Simulation summary

[Boltzmann equation in r2SCAN, with Lu's mass set to 45] pyrochlore lutetium stannate, temperature: 300, mass of: Lu, mass: 45.0: mean lattice thermal conductivity at 300 K by the Boltzmann equation in r2SCAN, with one element's mass changed = 4.01 W/(m K), lattice thermal conductivity in its best direction at 300 K by the Boltzmann equation in r2SCAN, with one element's mass changed = 4.01 W/(m K), lattice thermal conductivity in its worst direction at 300 K by the Boltzmann equation in r2SCAN, with one element's mass changed = 4.01 W/(m K), ratio of the best direction's lattice thermal conductivity to the worst's at 300 K by the Boltzmann equation in r2SCAN, with one element's mass changed = 1.00, mean lattice thermal conductivity with one isotope of each element at 300 K by the Boltzmann equation in r2SCAN, with one element's mass changed = 4.01 W/(m K), mean width of the phonons, as a share of their frequency, at 300 K by the Boltzmann equation in r2SCAN, with one element's mass changed = 5.91 %
[r2SCAN] Fe3InGe2 (P6/mmm), (10-10) surface: work function = 4.43 eV
[Boltzmann equation in r2SCAN, with Bi's mass set to 52.2] GdBiTe (P4/nmm), temperature: 300, grain: 50, mass of: Bi, mass: 52.2 (remark: without scattering by electrons or spins; metallic, and in good metals electrons carry most of the heat; the lattice part leaves out scattering by electrons, so may be too high): mean lattice thermal conductivity at 300 K by the Boltzmann equation in r2SCAN, with one element's mass changed = 6.20 W/(m K), lattice thermal conductivity in its best direction at 300 K by the Boltzmann equation in r2SCAN, with one element's mass changed = 8.38 W/(m K), lattice thermal conductivity in its worst direction at 300 K by the Boltzmann equation in r2SCAN, with one element's mass changed = 1.85 W/(m K), ratio of the best direction's lattice thermal conductivity to the worst's at 300 K by the Boltzmann equation in r2SCAN, with one element's mass changed = 4.54, mean lattice thermal conductivity with one isotope of each element at 300 K by the Boltzmann equation in r2SCAN, with one element's mass changed = 6.26 W/(m K), lattice thermal conductivity along a at 300 K by the Boltzmann equation in r2SCAN, with one element's mass changed = 8.38 W/(m K)
[r2SCAN] BSe₃Y₄ (R3̄m): formation energy = -1.59 eV/atom